Computed values

YSi2TaO8 (space group I-4) was studied in DFT (PBEsol), where its formation energy equals -3.04 eV per atom.